Compound, Space group, System, Theory, Result
ordered Sc0.5In0.25Al0.25N, P4/mmm, -, LDA, theoretical smallest direct gap 0.741 eV
Sc4IrNi2Zn, R-3m, "neutral Zn vacancy, 32-atom cell, from the pure elements", PBEsol, defect formation energy 1.0 eV
TiSi2C3, Cm, "substitutional bismuth impurity at the silicon site (site 1 of 4), site fraction 1/16", PBEsol, net spin moment of the cell 0.958 μB; largest spin moment on one atom 0.091 μB
TiPd2, I4/mmm, "substitutional indium impurity at the palladium site, site fraction 1/18", r2SCAN+rVV10+SOC, density of states within about 0.4 eV of the Fermi level 0.526 states/eV per atom
TiMnCoSn, F-43m, "neutral manganese-on-titanium antisite defect, simulation box of 32 atoms", PBEsol, density of states within about 0.4 eV of the Fermi level 0.654 states/eV per atom; spin polarisation near the Fermi level 13.84 %; net spin moment of the cell 3.042 μB; largest spin moment on one atom 2.891 μB
ZrTa2, P63/mmc, "(10-10)-oriented surface, slab thickness = 9.6 Å", r2SCAN+D3(BJ), surface energy 2.5 J/m²
full-Heusler Co2FeSi, -, "substitutional cadmium impurity at the iron site, site fraction 1/8", PBEsol, lattice constant a 5.589 Å; mean distance from the doped site to its 8 nearest neighbours 2.520 Å; change in volume per atom 2.095 %
ordered Hg0.25Zn0.75S0.625Se0.375, R3m, "neutral sulfur vacancy (site 2 of 5), simulation box of 48 atoms", HSE06, mean outward shift of the defect site's first shell of neighbours -0.070 Å; largest shift of a host atom 1.348 Å
Ag2HgGeTe4, I-42m, -, HSE12s, theoretical smallest direct gap 0.268 eV
ordered GaAs0.875Sb0.125, Pm, -, LDA, theoretical gap between filled and empty levels 0.022 eV
AgIn, P6/mmm, "substitutional gold impurity at the silver site, site fraction 1/18", PBEsol, substitution energy -0.3 eV
Pb2SnS2Se, P1, "neutral tin self-interstitial, 36-atom supercell, elemental reference states", r2SCAN, defect formation energy 1.9 eV